Calculated properties

We ran GGA-PBEsol on the band of the Si-O stretch of OH bonded to Hf and Si (mixed with the torsion of OH bonded to Si; 2 modes per cell) at the reacting site before the step O-H* + O-Hf(OH)3* → (O)2Hf(OH)2* + H2O (earlier: HfCl4 binds at O-H and loses Cl as HCl, then H2O replaces the grafted group's Cl with OH, releasing HCl (three times)) on amorphous SiO2 with a surface OH density of 4.1 nm⁻² (in-plane cell area of 1.5 nm²) (remark: such values missed their lab check in r2SCAN+rVV10; one small patch, and a learned potential made the glass) and found that its intensity-weighted harmonic frequency ΣI_iω_i/ΣI_i is 921 cm^-1.
We ran rev-vdW-DF2 on the band of the antisymmetric C-H stretch of CH3 bonded to Al (2 modes per cell) at the reacting site after the step AlMe2* → AlMe* + Me* (earlier: AlMe3 monomer dissociates at its bond to Me) on amorphous InGaZnO4 with no adsorbates (in-plane cell area of 1.2 nm²) (remark: such values missed their lab check in r2SCAN+rVV10; one small patch, and a learned potential made the glass; the product may have lower forms) and found that its intensity-weighted harmonic frequency ΣI_iω_i/ΣI_i is 3011 cm^-1.
When S_As-H_i in cubic GaAs (charge 0, C3v symmetry, local vibrational mode: the 2nd highest of 4, a bend or wag of H across its bond to Ga, 2-fold degenerate) is calculated with HSE06 at r2SCAN's lattice, the harmonic wavenumber for a supercell of 64 lattice sites with single-k-point sampling is 790 cm^-1.
We ran r2SCAN+rVV10 on the band of the symmetric N-H stretch of weakly hydrogen-bonded NH2 bonded to Si (mixed with the symmetric N-H stretch of weakly hydrogen-bonded NH2 bonded to Hf and Si; one mode per cell) at the reacting site after the step N-H* + HfCl4 → N-HfCl3* + HCl on NH2/NH-terminated amorphous Si3N4 (4.3 NH2/nm², 4.3 NH/nm²) (in-plane cell area of 1.2 nm²) (remark: such values missed their lab check in r2SCAN+rVV10; one small patch, and a learned potential made the glass; the product may have lower forms) and found that its harmonic wavenumber is 3445 cm^-1 and its ω_harm (D in place of H) is 2493 cm^-1.
We ran RPBE at r2SCAN's lattice on C on O's site next to C on O's site in HfO2 in Pca21 (charge +1, at a 4-fold site of O, C1 symmetry, local vibrational mode: the only one, mainly a stretch of C-C) (remark: its lab check passed, but had no case like this) and found that its harmonic wavenumber is 1547 cm^-1.
We ran rev-vdW-DF2 on the band of the antisymmetric C-H stretch of CH2 bonded to two C (mixed with the symmetric C-H stretch of CH3 bonded to C; one mode per cell) at the reacting site after the step O-H* + Ru(EtCp)2 → O-Ru(EtCp)* + EtCpH on hydroxylated α-Al2O3(0001), with 15.3 bridging OH per nm² (1.4 nm² cell) (remark: such values missed their lab check in r2SCAN+rVV10; the product may have lower forms) and found that its harmonic wavenumber is 2918 cm^-1.
We ran HSE06 at r2SCAN's lattice on S_N-F_i in wurtzite GaN in No. 186 (charge 0, Cs symmetry, local vibrational mode: the 3rd highest of 7, mostly of atoms other than the defect's F, in a phonon gap) (remark: its lab check passed, but had no case like this) and found that its harmonic wavenumber is 519 cm^-1.
We ran rev-vdW-DF2 on the band of the umbrella of GeH3 bonded to Si (mixed with the umbrella of GeH3 bonded to Ge; one mode per cell) at the reacting site after the step Ge2H6(g) → GeH3* + GeH3* (at two bonded surface atoms (bare Si and bare Ge)) on otherwise H-passivated (110) surface of Si (in-plane cell area of 1.3 nm²) (remark: the product may have lower forms) and found that its harmonic wavenumber is 763 cm^-1.
When C_As-H_i in CuAu-I ordered In0.5Ga0.5As (In and Ga in alternate (001) planes (the real alloy is mostly random), charge 0, Cs symmetry, local vibrational mode: the 6th highest of 6) is calculated with r2SCAN meta-GGA (remark: the structure may be metastable in r2SCAN), the harmonic wavenumber is 397 cm^-1, the harmonic vibrational frequency of the deuterated defect (H → D) is 383 cm^-1 and the vibrational frequency in the harmonic approximation with the defect's C labelled as ¹³C rather than ¹²C is 384 cm^-1.
We ran rev-vdW-DF2 on the band of the C-C stretch of CH3 bonded to C (one mode per cell) at the reacting site before the step Et* → CH2=CH2* + H* (earlier: Et is adsorbed alone) on clean (0001) surface of ruthenium (in-plane cell area of 1.0 nm²) (remark: such values missed their lab check in r2SCAN+rVV10) and found that its harmonic wavenumber is 943 cm^-1.
When the band of the Al-Cl stretch of Cl bonded to Al (one mode per cell) at the reacting site after the step AlCl3 → AlCl2* + Cl* on bare Ir(111) (1.0 nm² cell) is calculated with r2SCAN+rVV10 (remark: such values missed their lab check in r2SCAN+rVV10; the product may have lower forms), the harmonic wavenumber is 565 cm^-1.
When the band of the antisymmetric C-H stretch of CH3 bonded to O (2 modes per cell) at the reacting site before the step OMe* → H2C=O* + H* (earlier: OMe is adsorbed alone) on bare Mo(110) (1.1 nm² cell) is calculated with rev-vdW-DF2 (remark: such values missed their lab check in r2SCAN+rVV10), the intensity-weighted harmonic frequency ΣI_iω_i/ΣI_i is 3015 cm^-1.
We ran RPBE on Nb_W-H_i in 2H-WSe2 in No. 194 (2H polytype, at the measured lattice, charge 0, C2v symmetry, local vibrational mode: the highest of 4) and found that its harmonic wavenumber is 1392 cm^-1.
When Al_Si-H_i in 3C-SiC in No. 216 (3C polytype, charge 0, Cs symmetry, local vibrational mode: the 2nd highest of 3, a bend or wag of H across its bond to C) is calculated with r2SCAN meta-GGA, the harmonic wavenumber is 1477 cm^-1, the harmonic vibrational frequency of the deuterated defect (H → D) is 1085 cm^-1 and the ω_harm (one ¹²C → ¹³C, 1.10 Å from defect H) is 1475 cm^-1.
We ran r2SCAN+rVV10 on a gain peak (mostly the umbrella of CH3 bonded to Si) in the infrared difference spectrum (after less before, reacting groups only, field normal to the surface, 20 cm-1 line width) of the step O-H* + SiMe3(NMe2) → O-SiMe3* + HNMe2 on TiN(111) with one monolayer of O continuing the lattice at the next N sites, every third O carrying H (in-plane cell area of 0.9 nm²) (remark: such values missed their lab check in r2SCAN+rVV10; an idealized termination; the product may have lower forms) and found that its harmonic wavenumber is 1266 cm^-1.
When Sc_Al-N_i in wurtzite AlN in No. 186 (charge -3, Cs symmetry, local vibrational mode: the 2nd highest of 3, mostly of atoms other than the defect's N) is calculated with HSE06 at r2SCAN's lattice, the harmonic wavenumber for a supercell of 72 lattice sites with single-k-point sampling is 1049 cm^-1.
When N on Se's site in zinc-blende ZnSe in F-43m (charge -1, Td symmetry, local vibrational mode: the only one, 3-fold degenerate) is calculated with r2SCAN meta-GGA, the harmonic wavenumber is 545 cm^-1, the harmonic wavenumber for a supercell of 64 lattice sites with single-k-point sampling is 546 cm^-1 and the harmonic wavenumber after ¹⁴N → ¹⁵N isotopic substitution at the defect N atom is 528 cm^-1.
When Si on Ga's site next to a vacancy of Ga in zinc-blende GaP in F-43m (charge 0, Cs symmetry, local vibrational mode: the 2nd highest of 4) is calculated with PBEsol at r2SCAN's lattice (remark: the ground state's spin is unsure), the harmonic wavenumber for a supercell of 64 lattice sites with single-k-point sampling is 431 cm^-1.
We ran PBEsol at r2SCAN's lattice on In_Ga-Si_Ga in monoclinic Ga2O3 (charge +1, at a 6-fold site of Ga and a 4-fold site of Ga, C1 symmetry, local vibrational mode: the highest of 4, mainly a stretch of O-Si) (remark: its lab check passed, but had no case like this) and found that its harmonic wavenumber is 885 cm^-1.
When N on P's site next to interstitial H in zinc-blende InP in F-43m (charge 0, C3v symmetry, local vibrational mode: the highest of 4, mainly a stretch of N-H) is calculated with RPBE at r2SCAN's lattice, the harmonic wavenumber for a supercell of 64 lattice sites with single-k-point sampling is 3036 cm^-1.
When the band of the rock of CH3 bonded to N (the highest in wavenumber of 3 such; one mode per cell) at the reacting site after the step SiMe3(NMe2) → SiMe3* + NMe2* on bare Rh(111) (1.0 nm² cell) is calculated with rev-vdW-DF2 (remark: such values missed their lab check in r2SCAN+rVV10; the product may have lower forms), the harmonic wavenumber is 1162 cm^-1.
When Ge_Zr-N_O in monoclinic ZrO2 in No. 14 (charge +1, at a 3-fold site of O, C1 symmetry, local vibrational mode: the only one, mainly a stretch of O-N) is calculated with PBEsol at r2SCAN's lattice (remark: its lab check passed, but had no case like this), the harmonic wavenumber is 873 cm^-1.